DFT results

DFT (LDA) run on SrSnP [P4/nmm, tetragonal], (100) slab, 6.5 Å film finished: DOS near EF (about ±0.2 eV) = 0.243 states/eV per atom
AM05 run on VZn3 [Pm-3m, cubic], (111) slab, 4.3 Å film finished: DOS near EF (about ±0.2 eV) = 1.073 states/eV per atom